First-principles data

the reaction Mo(CH2CHCH2)Cp(CO)2* → Mo(cyclo[CCHCHCHCH])(CH2CHCH2)(CO)2* + H* on Mo(321) precovered with 10.8 H per nm², 1.67 nm² cell
functional: harmonic transition-state theory on optB88-vdW//rev-vdW-DF2
remark: the same calculation in rev-vdW-DF2 missed its lab check on clean surfaces' barriers; the barrier may be too high, as the path starts above the reactants' lowest state; the barrier may be too low, as DFT didn't follow the whole path; may be too fast, as any rise to the separated fragments isn't counted
log10 of the reactive sticking coefficient at 300 °C, neglecting site blocking by the layer: 0.0

initially bare Si(100), with buckled dimers (p(2×2)), after adding 10.2 Cl per nm², one impact of a neutral 35 eV Ar atom, incident along the normal, aimed at a point 0.1 Å from the highest Si atom, on a line that passes 1.85 Å from Cl 1.0 Å above the top and 0.10 Å from Si at the top, slab at 0 K, depths below the host's highest atom, negative above it
functional: r2SCAN molecular dynamics
remark: one trajectory, not a mean
projectile depth d(t = 43.4 fs): -1.22 Å
projectile depth d(t = 75.1 fs): -1.77 Å
projectile depth d(t = 102.1 fs): -2.33 Å
projectile depth d(t = 129.1 fs): -2.91 Å

amorphous ternary oxide containing indium and gallium in a mole ratio of 1 to 1, Ga atom (bonded to 5 O; to 4 O without the defect; 3.66 Å from the defect) at an O vacancy (charge +2; the missing O was bonded to 1 In and 2 Ga; nearest metals In at 2.4 Å, Ga at 2.9 Å, In at 3.3 Å, Ga at 3.4 Å and Ga at 3.5 Å)
functional: DFT (r2SCAN)
remark: not checked against measurements; a learned potential made the glass; includes a lasting rearrangement of the glass; without the cell's charged background, about 0.2 eV higher per unit of positive charge; with the core hole its sign may differ
initial-state ΔBE(Ga 1s) vs. the Ga mean in the defect-free film: 0.11 eV
Ga 1s binding energy shift without final-state effects, relative to the same atom in the absence of the defect: 0.22 eV

Pbcn ZrO₂ (111) slab in vacuum (5 cation layers), indexed with a = 5.0 Å, b = 5.6 Å, c = 5.2 Å, coverage of 2 H₂O per 48 Å² on each surface
functional: one-shot HSE06 on r2SCAN+rVV10 orbitals and geometries
remark: the same calculation in r2SCAN+rVV10 missed its lab check; the Pbcn crystal isn't quite a minimum; the bare film is only metastable; it may have no barrier to the lower form; only metastable
reaction energy per H₂O taken up by the bare film (negative if exothermic): -1.504 eV

the product complex of the gas-phase ligand exchange GaH(C2H5)2 + AlH3 → GaH2(C2H5) + AlH2(C2H5), singlet
functional: PW6B95-D3(BJ)//ωB97X-D3(BJ)
remark: not checked against measurements
H − H(separated reactants) at 298 K: -142.8 kJ mol⁻¹

amorphous ternary oxide containing indium and zinc in a mole ratio of 5 to 1, In atom (with a share of the trapped electrons; neighbours O at 2.16, 2.20, 2.21 and 2.22 Å; nearest metal In at 2.88 Å; 1.73 Å from the defect) at an O vacancy (charge 0; the missing O was bonded to 3 In; nearest metals In at 1.6 Å, In at 1.7 Å, In at 2.0 Å and In at 3.8 Å)
functional: HSE06 ΔSCF on r2SCAN geometries
remark: not checked against measurements; a learned potential made the glass
In 3d binding energy relative to the average for indium in the defect-free film: 0.40 eV

a shorted capacitor of polar (Pca21) Hf0.5Zr0.5O2 (111) between Rh(111) electrodes, 6 cation planes thick, ordered alloy, fcc Rh strained to fit the film, abrupt single-domain model, polarization counted from cubic fluorite, with 1 O added for each outermost cation at its top interface, polarized away from the top interface, planes counted from the interface that the polarization points away from
functional: r2SCAN+rVV10
remark: not checked against measurements
Bader charge averaged over the cations in cation plane 1: 2.66 e
Bader charge averaged over the cations in cation plane 2: 2.67 e
Bader charge averaged over the cations in cation plane 3: 2.67 e
Bader charge averaged over the cations in cation plane 4: 2.67 e
Bader charge averaged over the cations in cation plane 5: 2.67 e
Bader charge averaged over the cations in cation plane 6: 2.55 e

(101)-oriented alpha-cristobalite SiO₂ with a silanol number of 4.9 OH/nm2 (all single silanols), reaction Ge-O-H* + SiH3(NiPr2) → Ge-O-SiH3* + HNiPr2 (next cycle's ligand exchange; following O-H* + GeCl4 → O-GeCl3* + HCl and then O-GeCl3* + H2O → O-GeCl2(OH)* + HCl and then O-GeCl2(OH)* + H2O → O-GeCl(OH)2* + HCl and then O-GeCl(OH)2* + H2O → O-Ge(OH)3* + HCl; the grafted Ge is bonded to one O of the surface), 1.63 nm² supercell
functional: r2SCAN+rVV10
remark: this method missed its lab check on barriers; a higher saddle may lie on the way; the saddle covers only a later part of the step; the saddle covers only part of the step
reverse barrier from the adsorbed products: 0.45 eV